Computed values

When the (40-1) surface of Co2MnO5(OH) (Cm) is calculated with r2SCAN+rVV10, the specific surface energy is 1.42 J/m^2. When TcMn4OsZn2C (Pmmm) is calculated with r2SCAN, by a search for non-collinear orders, the net moment μ_net with unconstrained spin directions is 12.29 μB per formula unit. When the (121) ZnThO3 surface (Pnma) is calculated with DFT-r2SCAN, the specific surface energy is 1.14 J/m^2. When copper titanate (Cc) is calculated with r2SCAN+U, the bulk modulus B is 174 GPa. When La2WO5 (P2/m) is calculated with DFT-r2SCAN, the mean atomic volume is 15.3 A^3/atom. When Al2WN4 (I-42d) is calculated with DFT-r2SCAN, the density is 5.86 g/cc, the ΔE vs. competing phases is 107 meV atom⁻¹ and the cohesive energy per atom is 5.93 eV atom⁻¹. When the (001) KCo2Ge2 surface (I4/mmm) is calculated with DFT-r2SCAN, the specific surface energy is 0.41 J/m^2. When CuCoCr2Te6 (Imma) is calculated with r2SCAN+rVV10, the E_f is -0.28 eV atom⁻¹. We ran DFT-r2SCAN on YCoC (Cmcm) and found that its E_f is -0.18 eV atom⁻¹. When hollandite titania is calculated with DFT-r2SCAN, the bulk modulus B is 110 GPa. In the lab, TiO2 (rutile, P42/mnm) shows a bulk modulus of 222 GPa (K' fixed at 4, high-pressure X-ray diffraction). We ran r2SCAN+U+rVV10 on Ga2TiO4Se (C2/m) and found that its E_f is -2.18 eV atom⁻¹. When the (211) surface of La2CoN2 (I4/mmm) is calculated with DFT-r2SCAN, the electron work function is 2.17 eV. We ran r2SCAN+rVV10 on Bi3GaSe6 (Pnma) and found that its mean atomic volume is 29.3 A^3/atom. We ran DFT-r2SCAN on the (10-10) TiMo4Mn3 surface (R-3m) and found that its specific surface energy is 2.54 J/m^2. We ran DFT-r2SCAN on the (101) FeGeSi surface (Cmce) (no spin) and found that its specific surface energy is 1.52 J/m^2. When Y2TiSnO6 (P21/m) is calculated with r2SCAN+rVV10, the E_f is -3.31 eV atom⁻¹. We ran DFT-r2SCAN on HfRh4In3 (I4/mmm) and found that its E_f is -0.71 eV atom⁻¹. We ran r2SCAN+U+rVV10 on Cu3FeGaRh3O9 (P3m1) and found that its site magnetic moment (max.) is 4.01 μB and its ferromagnetic stabilization energy relative to the lowest competing magnetic order is -14 meV per magnetic atom. We ran DFT-r2SCAN on the (31-2) surface of VPd2 (C2/c) and found that its specific surface energy is 1.77 J/m^2. We ran r2SCAN+rVV10 on NiCoSnS4 (P4122) and found that its calculated energy band gap is 0.06 eV. We ran r2SCAN+U on CuInO3 (Pnma) and found that its mean atomic volume is 10.3 A^3/atom. We ran DFT-r2SCAN on InTi2Se4 (Fd-3m) (remark: the magnetic order is undecided) and found that its magnetic moment is 0.40 Bohr magnetons per atom. When Hf2Mo (C2/m) is calculated with DFT-r2SCAN, the magnetic moment is 0.00 Bohr magnetons per atom. When RuSF2 (P21) is calculated with r2SCAN+rVV10, the mean atomic volume is 14.6 A^3/atom. When ZrSnSiO6 (C2/m) is calculated with r2SCAN+rVV10, the calculated minimum direct energy gap is 2.78 eV. We ran DD-RSH-CAM with spin-orbit coupling on barium zirconium selenide (Pnma) and found that its calculated lowest direct band-to-band transition energy minus band gap in DD-RSH-CAM is 0.00 eV. We ran r2SCAN+U on CoWO4(CO2) (Pc) and found that its magnetic moment is 0.00 Bohr magnetons per atom. When CaZrSi (P4/nmm) is calculated with DFT-r2SCAN (remark: the magnetic order is undecided), the magnetic moment is 0.08 Bohr magnetons per atom. When Sc3O4 (Pnma) is calculated with DFT-r2SCAN, the density is 4.26 g/cc, the ΔE vs. competing phases is 59 meV atom⁻¹, the cohesive energy per atom is 6.96 eV atom⁻¹ and the total DOS at the Fermi energy is 0.35 per eV per atom. We ran HSE06 fit to orders, Monte Carlo on CaRu2O6 (Pnma) (couplings: orders-hse06, transition: Néel, kelvin: 300) (remark: classical, and 509 K with the quantum factor) and found that its Néel point from a fit to magnetic orders with the HSE06 hybrid functional is 305 K. When Pb2SbF (R-3m) is calculated with HSE06 with spin-orbit coupling, the calculated energy band gap is 0.00 eV. When Cu3InO6 (R-3) is calculated with DFT-r2SCAN, the magnetic moment is 0.00 Bohr magnetons per atom.